Simulation summary

LaBiO2I2 (P4mm) / DFT-r2SCAN (remark: without LO-TO splitting) / highest zone-center phonon: 455 cm⁻¹